Calculated properties

According to r²SCAN+rVV10, a Pca2_1 Hf0.5Zr0.5O2 (111) slab in vacuum (6 cation layers) (polar axis c, Hf and Zr in alternate planes, with 1 × (OH⁻ added on the positive face and H⁺ added on the negative face), doped with 1 Sr for Hf and 1 O vacancy per 45 Å² cell, dopants in the middle layers) (remark: not checked against measurements; the doped film is only metastable; includes a rearrangement of a face) has a dissolution energy of rocksalt SrO with displaced host cations forming monoclinic HfO2 of 1.064 eV per Sr.

At the r²SCAN+rVV10 level, a free-standing (0001) film of 6 cation layers cut from hexagonal (P-3m1) La2O3 (indexed on a 3.9 × 3.9 × 6.1 Å cell, 2×2 cell, bare, doped with 2 Sr for La and 1 O vacancy per 53 Å² cell, dopants in the middle layers) (remark: not checked against measurements) shows a solution energy (taking up rock-salt SrO and giving off hexagonal La2O3) of 0.697 eV per Sr and a doping-induced change in vacuum-level offset (absolute value) of 0.22 eV.

At the r²SCAN on r²SCAN+rVV10 geometries level, an unsupported MgO(100) film (NaCl structure, Fm-3m, 7 cation layers) (3×3 lateral cell (79 Å²), no adsorbates, 1 substitutional Sr at Mg sites, dopants in the film centre) (remark: not checked against measurements) shows a solution energy (taking up rock-salt SrO and giving off rock-salt MgO) of 2.978 eV per Sr and a doping-induced change in vacuum-level offset (absolute value) of 0.00 eV.